First-principles data

With DD-r2SCANH, we obtain for beta-KrF2 (P42/mnm) (3 GPa) a calculated band gap of 7.31 eV.